{"formula": "C54 TiGe₂(100) surface", "case": "5.0 Å thin film", "xc": "rev-vdW-DF2", "work function [eV]": 4.21}